Calculated properties

GaSe containing 10^16.2 Zn atoms/cm³, grown at 600 °C and anion richness 0.7 (0 = anion-poor, 1 = anion-rich); our DFT code (r²SCAN); log₁₀ of the valence-band hole concentration in cm⁻³ 16.02; log₁₀ of the charge carried by compensating defects in e per cm³ 12.01; log10 concentration at the solubility limit (at./cm³) 17.72; solute supersaturation Δμ -0.475 eV
phosphorus-doped CdTe containing 50 mol% ZnTe, with a dopant concentration of 10^16.8 cm⁻³, after growth in 10^0 bar of hydrogen at 750 °C and anion share 0.15 followed by annealing at 400 °C; VASP (PBEsol with hybrid band edges); log₁₀ of the valence-band hole concentration in cm⁻³ 16.77; log₁₀ of the charge carried by compensating defects in e per cm³ 14.93; solute supersaturation Δμ -0.679 eV
4H-SiC, doped with 10^18 cm⁻³ Al, grown at 1800 °C with anion share 0.8; VASP (PBEsol with hybrid band edges); log₁₀ of the valence-band hole concentration in cm⁻³ 15.88; log₁₀ of the charge carried by compensating defects in e per cm³ 13.92; log10 concentration at the solubility limit (at./cm³) 19.77; solute supersaturation Δμ -1.27 eV
GaSb containing 10^20.53 Zn atoms/cm³, grown at 700 °C and anion richness 0.5 (0 = anion-poor, 1 = anion-rich); HSE (33% exact exchange) defect energies in mass action; log₁₀ of the valence-band hole concentration in cm⁻³ 20.53